DFT results

Compound & Symmetry & System & Method & Remark & Result \\
\hline
tetragonal MgNiP & P4/nmm & - & hybrid DFT (HSE06) & - & calculated VBM–CBM gap 0.00 eV \\
trigonal Fe3Co2Ni3 & P3m1 & Mn-for-Fe substitution (MnFe) (site 1 of 3), 16.7% Mn doping & DFT-PBEsol & - & electronic DOS in a window of about ±0.4 eV centered on the Fermi energy 1.264 states/eV per atom; spin polarisation near the Fermi level -21.11 %; net spin magnetisation per cell 19.77 μB; largest local magnetic moment (spin contribution) 2.349 μB \\
monoclinic Sr2Pb4TeSe5 & C2 & - & PET-OMat-S (machine-learned potential) & - & K_0 42 GPa \\
tetragonal Hf4Mn & I4/m & neutral Hf vacancy (VHf), Hf-rich case, periodic cell with 25 atoms & DFT-PBEsol & - & defect formation enthalpy ΔH_f 2.51 eV \\
monoclinic CdHg2STe2 & C2 & - & DFT (r2SCAN) & - & calculated widest gap in the density of states around E_F 1.583 eV; calculated E_LUMO − E_HOMO 1.583 eV \\
monoclinic CuCd2GaTe2S2 & C2 & - & DFT-PBEsol & - & direction-averaged hole mass m_h (harmonic mean) 0.222 m_e; CuCd2GaTe4–CuCd2GaS4 mixing energy (I-42m endmembers as reference) 23.73 meV/atom \\
rhombohedral Ba3W2O9 & R-3c & Lu-for-Ba substitution (LuBa), substitution level 1/6 & hybrid DFT (HSE06) & doubtful: the result may have an error that comes from the set-up or the analysis & average distance from the dopant site to its 12 nearest neighbors 2.808 Å \\
trigonal Sc2Se & P-3m1 & neutral Sc interstitial (Sc_i), Se-rich case, periodic cell with 27 atoms & DFT-PBEsol & doubtful: a label or description may not fit the structure that was computed & defect formation enthalpy ΔH_f 3.16 eV \\